{"compound": "tetragonal Nb5Se2", "space_group": "I4/mmm, No. 139", "method": "HSE12", "calculated band gap [eV]": 0.00}